When a two-dimensional crystal of AuTlBr4 (C2/m, #12) (3 layers) is calculated with DFT (LDA), the valence band maximum below the vacuum level is 6.54 eV.
When Ir5RhAl6 (Cmmm, #65) is calculated with r2SCAN+SOC, the near-Fermi-level density of states (DOS, window half-width ≈ 0.4 eV) is 0.276 states/eV per atom.
When the Pb4SnSeTe4 (11-20) surface (R-3m, #166) (4.5 Å film) is calculated with SOGGA, the valence band maximum below the vacuum level is 4.63 eV.
When a substitutional Pd impurity at the Ni site (site 1 of 4) in Fe4CoNi11 (P4/mmm, #123) (4.55% Pd) is calculated with DFT (r2SCAN), the near-Fermi-level density of states (DOS, window half-width ≈ 0.4 eV) is 0.577 states/eV per atom, the spin polarization near the Fermi level is -55.08 %, the total spin magnetic moment of the cell is 43.32 μ_B and the largest local magnetic moment (spin contribution) is 3.229 μ_B.
We ran r2SCAN+D3(BJ) on BiSb3Te6 (Pm, #6) and found that its a is 7.463 angstrom, its cell parameter along the b axis is 4.301 angstrom, its unit cell dimension c is 10.77 angstrom, its theoretical density is 6.604 g/cm3, its nearest-neighbor distance averaged over all atoms is 3.013 angstrom and its lattice parameter β (conventional cell) is 102.9 deg.
We ran optB88-vdW on the Sr2Au2PAs (11-20) surface (P-6m2, #187) (4.4 Å film) and found that its calculated bandgap energy is 0.65 eV.
We ran DFT-PBEsol on a neutral interstitial C atom in body-centered cubic Na (32-atom cell, from the pure elements) and found that its energy of formation is 3.85 eV.
When Sn3O4 (P21/c, #14) is calculated with r2SCAN+rVV10, the a is 8.144 angstrom, the cell parameter along the b axis is 4.843 angstrom and the unit cell dimension c is 5.751 angstrom.